Computed values

## Ba2Bi2Ca2S [Fmmm, orthorhombic]
HSE06 results
calculated band gap: 1.04 eV

## AlGa2S3 [Cm, monoclinic]
r2SCAN+D3(BJ) results
formation energy: -0.88 eV/atom

## TiCuSb [I4/mmm]
r2SCAN results
formation energy: -0.27 eV/atom

## Co2HfSi2 [I4/mmm, tetragonal], substitutional Cu on the Si site, 1 in every 10 substituted
HSE06 results
density of states within about 0.4 eV of the Fermi level: 0.301 states/eV per atom

## iron(II) tantalate (010) surface [C2/m, monoclinic], film thickness 3.8 Å
PBEsol results
surface energy: 0.74 J/m2

## W2RhAl5 [P4/mmm], neutral Al-on-Rh antisite, 32-atom cell
AM05 results
density of states within about 0.4 eV of the Fermi level: 0.517 states/eV per atom

## Li2Se4SnSr (100) surface [I-42m, tetragonal], film thickness 7.0 Å
PBEsol results
surface energy: 0.33 J/m2

## IrTe2Zr6 [P31m, trigonal], substitutional W on the Zr site (14-fold site), 1 in every 18 substituted
r2SCAN results
lattice constant a: 7.743 Å
lattice constant c: 3.722 Å
mean distance from the doped site to its 2 nearest neighbours: 2.607 Å
change in volume per atom: -1.511 %